DFT results

- low-cristobalite SiO2(101) (single-silanol coverage: 4.9 nm⁻²), band of the O-H stretch of weakly hydrogen-bonded OH bonded to Si (the higher in wavenumber of 2 such; 2 modes per cell) at the reacting site before the step O-H* + HfCp2Me2 → O-Hf(C5H5)2Me* + CH4, 1.6 nm² per periodic cell: DFT (PBEsol) (remark: not checked against measurements; rough, from few k-points) in-plane IR intensity per cell (x + y) 780 km/mol